Computed values

Ag2SeO4 (Fddd); r2SCAN+rVV10; net magnetic moment μ 0.00 μB per atom
hexagonal Ba3IrC3N3 (P6_3/m, #176); DFT (r2SCAN); net magnetic moment μ 0.00 μB per atom
hexagonal Cu4NiHo (P-6m2, #187); DFT-PBEsol (remark: 4f moments left out); net magnetic moment μ 0.00 μB per atom
hexagonal NbLuN2 (P6_3/mmc, #194); rev-vdW-DF2; net magnetic moment μ 0.00 μB per atom
orthorhombic WTi3N6 (Cmc2_1, #36); DFT (r2SCAN); net magnetic moment μ 0.00 μB per atom
tetragonal Mn2MgSi2 (I4/mmm, #139); DFT (r2SCAN); net magnetic moment μ 0.00 μB per atom
wurtzite CdS; r2SCAN+rVV10; net magnetic moment μ 0.00 μB per atom
tetragonal Ni8W (I4/mmm, #139); r2SCAN+rVV10; net magnetic moment μ 0.18 μB per atom
tetragonal In3MgSc4 (I4/mmm, #139); r2SCAN+rVV10; net magnetic moment μ 0.00 μB per atom
tetragonal FeLiP (P4/nmm, #129); rev-vdW-DF2; net magnetic moment μ 0.00 μB per atom
tetragonal MnCu4Te4 (I-42m, #121); DFT (r2SCAN); net magnetic moment μ 0.41 μB per atom
Mg4ZnO5 (C2/m); vdW-DF3-opt2; net magnetic moment μ 0.00 μB per atom
rhombohedral Bi3SbTe6 (R-3m, #166); HSE06+D3; net magnetic moment μ 0.00 μB per atom
Hf5In (P4/mmm); DFT (r2SCAN); net magnetic moment μ 0.00 μB per atom
BiPtTe (Pmn21); r2SCAN+rVV10; net magnetic moment μ 0.00 μB per atom
tetragonal Sb2O9S2 (P4_12_12, #92); DFT (r2SCAN); net magnetic moment μ 0.00 μB per atom